DFT results

tetragonal Ba₂TiSnO₆ (P4/mmm) | LDA (VWN) (remark: doubtful) | CBM effective mass 0.66 mₑ
rhombohedral CdP₂SnS₆ (R3̄), R3̄ chemical order, 100% hetero-pairs | optB88-vdW | CBM effective mass 0.49 mₑ
CaH₄ZnO₄, sheet, +1% equibiaxial in-plane strain | GLLB-SC | CBM effective mass 0.59 mₑ
hexagonal RbAlSiO₄ (P6₃), uniaxial [112̄0] strain of -1.5% | PBE | CBM effective mass 0.46 mₑ